{"compound": "clean Cu(110)", "system": "reaction MoCl5 → MoCl5* (between the inhibitors) at a full inhibitor layer of butanethiol (bound by BuSH → C4H9S* + ½ H2; 5.6 per nm²), less one molecule per cell,, 1.08 nm² of surface per supercell", "method": "optB88-vdW//r2SCAN+rVV10", "remark": "not checked against measurements; the adsorbed precursor is ionized, so this holds only at about one per cell; the inhibitors move aside, over an unknown barrier; the top may be a constrained point on the way into the layer", "reaction barrier from the adsorbed state [eV]": 0.43}
{"compound": "Si(100)-(2×1), with one H on each dimer atom, carrying the product of Mo(cht)(CO)3 → Mo(cht)(CO)2* + CO", "system": "reaction Mo(cht)(CO)2* + H2 → Mo(cht)(CO)(H2)* + CO, 1.18 nm² cell", "method": "r2SCAN+rVV10", "remark": "not checked against measurements", "ΔE_r for forming the adsorbed products from the non-interacting reactants [eV]": 1.18, "reaction energy from the separated reactants to the separated products [eV]": 1.34, "desorption energy of the gaseous by-product [eV]": 0.16}
{"compound": "amorphous HfO2 with 6.7 OH/nm²", "system": "reaction O-H* + HfCpCl3 → O-HfCl3* + CpH (HfCpCl3 = trichloro(cyclopentadienyl)hafnium) at a full inhibitor layer of acetylacetone (enol) (bound by Hacac + OH* → C5H7O2* + H2O; 3.3 per nm²), 1.19 nm² of surface per supercell", "method": "optB88-vdW//r2SCAN+rVV10", "remark": "not checked against measurements; a surface atom is drawn up, over an unknown barrier; one patch of a glass that a learned potential made", "ΔE_r for forming the adsorbed products from the non-interacting reactants [eV]": 0.08, "reaction energy from the separated reactants to the separated products [eV]": 0.64}
{"compound": "bare Ru(10-10)", "system": "reaction Hf(NMe2)4 → Hf(NMe2)3* + NMe2* (Hf(NMe2)4 = tetrakis(dimethylamido)hafnium) at a full inhibitor layer of (dimethylamino)trimethylsilane (bound by SiMe3(NMe2) → SiC5H14N* + ½ H2; 2.2 per nm²), 0.92 nm² cell", "method": "optB88-vdW//r2SCAN+rVV10", "remark": "not checked against measurements; an unconfirmed saddle; its electronic state is in doubt; r2SCAN+rVV10's magnetism here may be an artefact; the inhibitors move aside, over an unknown barrier", "E_TS − E(separated reactants) [eV]": 1.03, "change in transition-state energy on inhibition, inhibited minus uninhibited, most favourable site on each surface [eV]": 4.53}
{"compound": "hydroxylated (-111) surface of monoclinic ZrO2, with 4.5 bridging OH groups per nm²", "system": "reaction O-H* + Zr(NMe2)4 → O-Zr(NMe2)3* + HNMe2 (Zr(NMe2)4 = tetrakis(dimethylamido)zirconium) at a full inhibitor layer of aniline (bound by aniline + OH* → C6H6N* + H2O; 2.3 per nm²), less one molecule per cell,, 1.33 nm² periodic slab, gas held at 10 Pa", "method": "transition-state theory on rev-vdW-DF2//r2SCAN+rVV10", "remark": "not checked against measurements; other bonds change too; with estimated vibrations", "log k_b (base 10, backward reaction, s⁻¹) at 250 °C": 12.2, "log10 of the reaction probability per impingement at T = 250 °C": 0.0}
{"compound": "amorphous SiO2 with 4.1 OH/nm²", "system": "reaction C2F3O2* + H2O → CF3COOH + OH* at a full inhibitor layer of CF3COOH (bound by CF3COOH + OH* → C2O2F3* + H2O; 3.4 per nm²), 1.45 nm² of surface per supercell", "method": "optB88-vdW//r2SCAN+rVV10", "remark": "r2SCAN+rVV10 missed its lab check on layers' densities and losses; one patch of a glass that a learned potential made; the slab has a lower form", "ΔE_r for forming the adsorbed products from the non-interacting reactants [eV]": -0.47, "reaction energy from the separated reactants to the separated products [eV]": 0.49, "energy of the separated products relative to the separated reactants, with surface annealing [eV]": 0.14, "desorption energy of the gaseous by-product [eV]": 0.96}
{"compound": "TiN (100), bare", "system": "reaction [C4H10Si]H* + MoO2Cl2 → [C4H10Si]MoO2Cl* + HCl at a full inhibitor layer of butylsilane (bound by SiH3(nBu) → SiC4H11* + ½ H2; 5.6 per nm²), 1.78 nm² periodic slab, gas held at 10 Pa", "method": "transition-state theory on rev-vdW-DF2//r2SCAN+rVV10", "remark": "not checked against measurements; from a constrained structure, not a true saddle; the final products' energy is unknown; the reference layer relaxed to a lower form; the top may be a constrained point on the way into the layer; with estimated vibrations", "common logarithm of the net per-site reaction rate in s⁻¹ at 250 °C, competition from other reactions ignored": -30.3, "common logarithm of the net per-site reaction rate in s⁻¹ at 400 °C, competition from other reactions ignored": -23.7, "common logarithm of the net per-site reaction rate in s⁻¹ at 550 °C, competition from other reactions ignored": -19.4}
{"compound": "bare Co(0001)", "system": "reaction Hf(OiPr)4 → Hf(OiPr)3* + OiPr* (Hf(OiPr)4 = tetraisopropoxohafnium), 1.47 nm² cell", "method": "r2SCAN+rVV10", "Hf–O separation at the saddle point for the bond that breaks [Å]": 3.12, "lower bound on the magnitude of the imaginary vibrational frequency at the transition state [cm^-1]": 74}
{"compound": "clean Mo(110)", "system": "full inhibitor layer of hexanethiol (bound by HexSH → C6H13S* + ½ H2), grafting density 5.9 molecules/nm², 1.54 nm² simulation cell", "method": "r2SCAN+rVV10", "mean d_S-Mo at the adsorbate-surface interface [Å]": 2.52, "mean Q_Bader of a molecule's largest adsorbed fragment [e]": -0.62, "change in cell dipole moment relative to the uninhibited surface, positive with the positive end outward [e Å]": 1.79}
{"compound": "wurtzite-type CoO(0001) surface with a bridging OH coverage of 5.7 nm⁻² (model of the native oxide of Co)", "system": "reaction O-H* + Ru(PhEt)(Et-chd) → O-Ru(PhEt)(Et-chd·H)* (Ru(PhEt)(Et-chd) = (1-ethyl-1,4-cyclohexadiene)(ethylbenzene)ruthenium), 1.40 nm² periodic slab, gas held at 10 Pa", "method": "transition-state theory on optB88-vdW//r2SCAN+rVV10", "remark": "r2SCAN+rVV10 missed its lab check on sticking probabilities; a lower path may exist; crowded by its periodic images; this method nearly closes the oxide's gap; with estimated vibrations", "log10 k_fwd (k_fwd in s⁻¹, adsorbed reactant) at 250 °C": 2.2}
{"compound": "amorphous Al2O3 with 7.2 OH/nm²", "system": "reaction O-H* + SiMe2Cl2 → O-SiMe2Cl* + HCl (SiMe2Cl2 = dichlorodimethylsilane), 1.11 nm² periodic slab, gas held at 10 Pa", "method": "transition-state theory on optB88-vdW//r2SCAN+rVV10", "remark": "r2SCAN+rVV10 missed its lab check on sticking probabilities; a lower path may exist; an adduct forms first, over the path's highest saddle; one patch of a glass that a learned potential made; the slab has a lower form", "log10 of the reaction probability per impingement at T = 250 °C": -3.0}
{"compound": "clean W(110)", "system": "reaction C2H5S* → C2H5* + S* at a full inhibitor layer of diethyl disulfide (bound by Et2S2 → 2 C2H5S*; 2.7 per nm²), 1.48 nm² of surface per supercell", "method": "optB88-vdW//r2SCAN+rVV10", "remark": "r2SCAN+rVV10 missed its lab check on layers' densities and losses; the products may lie far above their lowest places", "ΔE_rxn (adsorbed products) [eV]": -0.70}
{"compound": "amorphous MoO3 with 4.1 OH/nm² (model of the native oxide on Mo)", "system": "reaction [C6H6N]* + Ru(tmm)(CO)3 → [C6H6N]Ru(tmm)(CO)2* + CO (Ru(tmm)(CO)3 = tricarbonyl(trimethylenemethane)ruthenium) at a full inhibitor layer of aniline (bound by aniline + OH* → C6H6N* + H2O; 2.7 per nm²), less one molecule per cell,, 1.46 nm² periodic slab, gas held at 10 Pa", "method": "transition-state theory on r2SCAN+rVV10", "remark": "not checked against measurements; a structure isn't fully relaxed; from a constrained structure, not a true saddle; one patch of a glass that a learned potential made; with estimated vibrations", "lg(A/s⁻¹) for the forward reaction of the adsorbed reactant, T = 250 °C": 13.2, "log10 k_fwd (k_fwd in s⁻¹, adsorbed reactant) at 250 °C": -7.3}
{"compound": "clean distorted cubic-phase TaN(100)", "system": "reaction MoO2(acac)2 → C10H13MoO6* + H* (by C-H scission, with the H going to the surface's N; MoO2(acac)2 = bis(acetylacetonato)dioxomolybdenum), 1.54 nm² of surface per supercell", "method": "rev-vdW-DF2//r2SCAN+rVV10", "remark": "not checked against measurements; a structure isn't fully relaxed; its electronic state is in doubt; other bonds change too; the ideal slab's distortion is peculiar to this cell", "ΔE_r for forming the adsorbed products from the non-interacting reactants [eV]": -6.63}
{"compound": "(0001) face of beta-Si3N4 carrying 6.0 silicon-hydrogen bonds and 6.0 NH groups per square nanometre", "system": "reaction Si-H* + Ru(dmbd)(CO)3 → Si-Ru(CO)3(dmbd·H)* (Ru(dmbd)(CO)3 = tricarbonyl(2,3-dimethylbutadiene)ruthenium), 1.50 nm² of surface per supercell", "method": "optB88-vdW//r2SCAN+rVV10", "remark": "r2SCAN+rVV10 missed its lab check on barriers", "reaction barrier from the adsorbed state [eV]": 2.04, "E_TS − E(separated reactants) [eV]": 1.28}
{"compound": "a-Ta2O5 at 4.7 OH nm⁻² with surface-bound O-Mo(PhEt)(PhEt·H)* from the bis(ethylbenzene)molybdenum + O-H* step that moves H onto a PhEt ring", "system": "reaction Mo(PhEt)(PhEt·H)* + H2 → MoH(PhEt)* + PhEt·H2, 1.27 nm² periodic slab, gas held at 10 Pa", "method": "transition-state theory on rev-vdW-DF2//r2SCAN+rVV10", "remark": "not checked against measurements; a lower path may exist; a structure isn't fully relaxed; one patch of a glass that a learned potential made; the precursor's own reaction is doubtful; the reference surface isn't in its lowest form; the saddle may be that of another motion; the slab has a lower form; the surface rearranged as it relaxed", "log k_b (base 10, backward reaction, s⁻¹) at 250 °C": 11.6, "log10 of the reaction probability per impingement at T = 250 °C": -7.5}
{"compound": "a-Si2N2O surface with 1.7 NH2 nm⁻², 3.4 OH nm⁻² and 3.4 NH nm⁻²", "system": "reaction N-H* + Hf(NMe2)4 → N-Hf(NMe2)3* + HNMe2 (Hf(NMe2)4 = tetrakis(dimethylamido)hafnium) at a full inhibitor layer of (dimethylamino)trimethylsilane (bound by SiMe3(NMe2) + H* → SiC3H9* + C2H7N; 2.5 per nm²), less one molecule per cell,, 1.18 nm² periodic slab, gas held at 10 Pa", "method": "transition-state theory on r2SCAN+rVV10", "remark": "not checked against measurements; its edge-sharing tetrahedra may be unusually reactive; one patch of a glass that a learned potential made; the slab has a lower form; with estimated vibrations", "common logarithm of the net per-site reaction rate in s⁻¹ at 150 °C, competition from other reactions ignored": -16.6, "common logarithm of the net per-site reaction rate in s⁻¹ at 250 °C, competition from other reactions ignored": -15.2, "common logarithm of the net per-site reaction rate in s⁻¹ at 350 °C, competition from other reactions ignored": -14.2}
{"compound": "Cu2O(100) with 5.6 bridging OH per nm² (a model of copper's native oxide)", "system": "reaction O-H* + hexyne → O-(hexyne·H)* (with one of the surface's O pulled off it and onto the C; hexyne = 3-hexyne), 1.43 nm² cell, gas at 10 Pa", "method": "transition-state theory on rev-vdW-DF2//r2SCAN+rVV10", "remark": "this method missed its lab check on sticking probabilities; a lower path may exist", "common logarithm of the net per-site reaction rate in s⁻¹ at 150 °C, competition from other reactions ignored": -9.9, "common logarithm of the net per-site reaction rate in s⁻¹ at 250 °C, competition from other reactions ignored": -8.2, "common logarithm of the net per-site reaction rate in s⁻¹ at 350 °C, competition from other reactions ignored": -7.1, "common logarithm of the net per-site reaction rate in s⁻¹ at 450 °C, competition from other reactions ignored": -6.4}
{"compound": "disordered RuO2 layer on Ru(0001), with 3.8 OH per nm² (a model of ruthenium's native oxide), carrying the product of O-H* + MoOF4 → O-MoOF3* + HF", "system": "reaction MoOF3* + H2 → MoHF3(OH)*, 1.57 nm² periodic slab, gas held at 10 Pa", "method": "transition-state theory on rev-vdW-DF2//r2SCAN+rVV10", "remark": "not checked against measurements; its electronic state is in doubt; one patch of a glass that a learned potential made; with estimated vibrations", "log10 k_fwd (k_fwd in s⁻¹, adsorbed reactant) at 250 °C": -7.9}